Calculated properties

tetragonal Ca$_2$ZnSn (P4/mmm, #123), neutral Ca self-interstitial, 32-atom cell, from the pure elements; PBEsol; formation energy: 1.03 eV
hexagonal SrNb$_6$Sn$_6$ (P6/mmm, #191), neutral Nb antisite on the Sn site (site 3 of 3), 26-atom cell, from the pure elements; r2SCAN; formation energy: 2.08 eV